{"compound": "tetragonal LaVO4", "space_group": "I41/amd", "system": "+2.25% biaxial strain in the (001) plane", "method": "CHGNet 0.3.0 (machine-learned potential)", "ΔE vs. the undeformed cell [meV atom⁻¹]": 5.380, "average in-plane stress (tensile positive) [GPa]": 2.439}
{"compound": "Al1 Ga1 Se2", "space_group": "P-6m2, hexagonal", "system": "-2% biaxial strain in the (0001) plane", "method": "rev-vdW-DF2", "computed min. direct gap [eV]": 1.634}
{"compound": "Al5 P4 Sb1", "space_group": "R3m, rhombohedral", "system": "+1.5% uniaxial strain along [0001], other dimensions held", "method": "HSE03", "computed energy band gap [eV]": 0.37}
{"compound": "Al3 As2 In3 P4", "space_group": "P3m1, trigonal", "method": "HSE06 hybrid DFT", "computed min. direct gap [eV]": 1.802, "directional harmonic mean hole mass ⟨1/mh*⟩⁻¹ [mₑ]": 0.291}